B2GP-PLYP-D3(BJ)//ωB97X-D3(BJ) gives gaseous AlCl2(iPr-amd) (name: dichloro(N,N'-diisopropylacetamidinato)aluminium) (remark: not checked against measurements; the ion is at best metastable) an anion VDE of 1.08 eV.
ωB97M-V//ωB97X-D3(BJ) gives gaseous Se(OH)(OtBu) (name: (tert-butoxo)(hydroxo)selenium) (remark: not checked against measurements; spin-contaminated) an anion VDE of 2.78 eV.